| Formula | System | Method | Remark | Energy of reaction of ½N2 with the oxygen vacancy of charge 0 to give a filled site of charge -1 (Fermi level at the bottom of the conduction band, negative if energetically favourable) [eV] | Energy of reaction of ½N2 with the oxygen vacancy of charge +2 to give a filled site of charge -1 (Fermi level at the bottom of the conduction band, negative if energetically favourable) [eV] |
|---|---|---|---|---|---|
| N on O's site in amorphous InGaZnO4 of low density (5.24 g/cm³) | at an O site originally bonded to Ga at 1.84 Å, Ga at 1.84 Å, Zn at 2.04 Å | HSE06 | a learned potential made the glass; not checked against measurements, and a related check on crystals missed; one site in one model | 0.59 | -0.38 |